Calculated properties

Task: estimate the LAK on r²SCAN geometries result for a Zn atom (bonded to 4 O; 3.84 Å from the defect) at interstitial H (charge -1; as a hydroxyl; nearest metals Ga at 2.6 Å, In at 2.9 Å, In at 3.0 Å, Ga at 3.8 Å and Zn at 3.8 Å) in low-density a-InGaZnO₄ (ρ = 4.75 g/cm³) (remark: such values missed their lab check; a learned potential made the glass; metals trap two of the electrons, and in HSE06 such forms are almost never as stable as charge +1; the sign means little, as η is near 1).
Answer: QCC C_Q for Zn-67 -19.3 MHz